Simulation summary

[LDA] ordered Cd0.25Hg0.75S0.25Se0.75 in Amm2, #38 (remark: doubtful: it includes the strain energy of another functional's geometry): energy of mixing from Cd4SSe3 and Hg4SSe3 in the Amm2 structure = -0.860 meV/atom